Simulation summary

At the DFT-HSE06 level, C_O in m-zirconium(IV) oxide (3-fold Zr-coordinated O site, mean distance 2.09 Å, total magnetic moment 0 μB for q = +4 and 1 μB for q = +3) (remark: it has rearranged away from the named sites; the host also self-traps holes; such energies were too low in their lab check) shows a vertical transition energy for radiative hole capture, initial charge state +3 of 1.33 eV and a vertical photoionization energy for hole emission from charge state +4 of 3.83 eV. According to r2SCAN+rVV10, the band of the W-C stretch of CH bonded to two C and W (mixed with the skeletal bend at CH bonded to two C and W; skeletal bend at C bonded to two C, N and two W; the higher in wavenumber of 2 such; one mode per cell) at the reacting site after the step aniline → NHPh* + H* (aniline dissociates at a bond to H) on bare W(110) (1.1 nm² cell) (remark: such values missed their lab check in r2SCAN+rVV10; the product may have lower forms) has a harmonic normal-mode frequency of 543 cm⁻¹. According to DFT-r2SCAN, Sn on C's site next to interstitial C in C (Fd-3m) (in its lowest form at each charge) (remark: depends on the cell's size) has a relaxation volume of the defect with charge +1, electron chemical potential at the VBM of 26.9 Å³, a charge-state +1 relaxation volume, Fermi level pinned to the conduction band edge of 27.7 Å³, a min. slope of formation energy vs. (001) biaxial tensile strain across orientational variants of the defect, q = +1, EF = VBM of -1519 meV/%, a max. slope of formation energy vs. (001) biaxial tensile strain across orientational variants of the defect, q = +1, EF = VBM of -1019 meV/%, a rate of change of the formation energy with uniaxial-stress tensile strain along [110], q = +1, Fermi energy at the valence band edge, lowest value over orientations of -871 meV/% and a max ∂E_form/∂ε for [110] uniaxial stress, tension positive, maximum taken over orientations, charge state q = +1, εF = VBM of -471 meV/%. At the DFT-r2SCAN level, a Ga atom (neighbours O at 1.83, 1.83, 1.86 and 1.86 Å; nearest metal Ga at 3.05 Å; 4.16 Å from the defect) at an O vacancy with one H 3.2 Å away (charge 0; as H on metal; the missing O was bonded to 2 Ga and 1 Zn; the metals nearest to the vacant site are Ga at 1.6 Å, Zn at 1.7 Å, Zn at 2.6 Å, Ga at 3.1 Å and Ga at 3.2 Å) in amorphous Ga-Zn mixed oxide with a molar Ga-to-Zn ratio of 1:1 (remark: not checked against measurements; a learned potential made the glass; this method's Ga and In couplings were 30 to 70% too small in two measured radicals; the isotropic part lacks core polarization; this form is never the stable one in HSE06) shows an isotropic hyperfine parameter for ⁶⁹Ga of 33.9 MHz, a ⁶⁹Ga principal HFCC (smallest in magnitude) of 31.9 MHz, a principal ⁶⁹Ga hyperfine coupling constant of intermediate magnitude of 32.3 MHz and a largest-magnitude principal component of the gallium-69 hyperfine interaction of 37.4 MHz. At the DFT-HSE06 level, the Ca_Al–Li_Al complex in 2H-aluminium nitride (ground-state configuration in each charge state) (remark: not checked against measurements) shows a lowest eigenvalue of the elastic dipole tensor in charge state 0 (positive for lattice expansion) of 8.4 eV, an intermediate principal elastic dipole component, charge 0 (sign convention: positive = expansive) of 19.3 eV and a highest principal component of the elastic dipole tensor, P_max (charge state 0, positive for expansion of the host) of 27.3 eV. According to ωB97X-D3(BJ), an intermediate along the protonolysis pathway PtF6(g) + HI(g) → PtF5I(g) + HF(g) (triplet, whose only reacting bonds are the old Pt-F and the new H-F) has a length of the Pt–F bond that is cleaved in the reaction of 2.12 Å, a Mayer bond order of the Pt–F bond broken in the reaction of 0.33, a length of the H–I bond that is cleaved in the reaction of 5.16 Å, a Mayer bond order of the H–I bond broken in the reaction of 0.00, a Pt-I internuclear distance for the bond formed in going from reactants to products of 3.40 Å and a Mayer bond index of the Pt-I bond that the reaction creates of 0.00. According to PW6B95-D3(BJ)//ωB97X-D3(BJ), the gas-phase ligand exchange Ta((CH3)3CN)(N(CH3)2)3 + BCl3 → Ta((CH3)3CN)(N(CH3)2)2Cl + BCl2N(CH3)2 (remark: not checked against measurements) has a relative enthalpy ΔH of the singlet TS in step 2 of 2 at 298 K (separated reactants as zero) of -145.8 kJ mol⁻¹. At the optB88-vdW//rev-vdW-DF2 level, breakdown of CHCCO already adsorbed on rhodium (100) into CHC* and CO* (remark: not checked against measurements) shows a reaction energy at infinite separation of the adsorbed species of -0.93 eV. According to r2SCAN+rVV10 on rev-vdW-DF2 geometries, an ordered monolayer of the thiol C18H38S (R-SH → RS* + ½ H2, R = octadecyl) on bare (0001)-oriented ruthenium surface (remark: this kind of calculation missed its lab check) has a most favourable monolayer density in terms of energy per molecule (of 3.97, 4.54 and 5.29) of 4.54 molecules/nm². According to optB88-vdW//rev-vdW-DF2, H2O* → OH* + H* on EtCp-precovered Mo(110) (2.3 EtCp/nm²) (surface cell area 1.75 nm²) (remark: the same calculation in rev-vdW-DF2 missed its lab check on clean surfaces' barriers) has an activation energy from the adsorbed reactant of 0.26 eV and a reverse Ea relative to isolated adsorbed products of 1.84 eV. At the r2SCAN ΔSCF on r2SCAN+rVV10 geometries level, a Hf atom (bonded to 4 Cl, and to 2 O of the surface) of intact adsorbed HfCl4 on hydroxylated m-HfO2(-111) termination (per nm²: 2.3 terminal OH, 2.3 μ-OH, 2.3 H2O) (0.76 nm⁻² coverage) (remark: its lab check passed, but had no case like this; its calibration, in a metal, may not carry over; a bond of the surface opens; less sure for a transition metal in a compound) shows a binding energy Eb of the hafnium 4f7/2 level with respect to the vacuum level of the surface without adsorbates (calibrated to one measured line) of 21.96 eV. At the DFT-r2SCAN level, an O atom (bonded to 3 In and 1 Zn; 3.11 Å from the defect) at an O vacancy holding one H (charge -1; as H on metal; the missing O was bonded to 1 In and 2 Ga; nearest metals Ga at 1.7 Å, Ga at 1.8 Å, In at 2.4 Å, Zn at 2.8 Å and Zn at 3.2 Å) in amorphous-phase InGaZnO4 (remark: such values missed their lab check; a learned potential made the glass; metals trap two of the electrons, and in HSE06 such forms are almost never as stable as charge +1) shows an oxygen-17 quadrupolar coupling C_Q of -2.46 MHz and an electric field gradient asymmetry parameter of 0.77.